Computed values

According to hybrid DFT (HSE06), a free-standing 2D crystal of ordered HfTe0.75Se1.25 (remark: doubtful: it includes the strain energy of another functional's geometry) has an alloy formation energy referenced to the corresponding HfSe2 and HfTe2 sheets of 6.750 meV atom⁻¹.